Calculated properties

Within PBEsol, TaNb2V2Mo (Cmmm) (remark: without LO-TO splitting) is found to have a top zone-centre optical mode of 222 cm⁻¹.